Task: estimate the EAM (force field) result for AuPt in R-3m (under biaxial strain of -0.8% in the (0001) plane).
Answer: mean atomic volume 16.9 Å³ per atom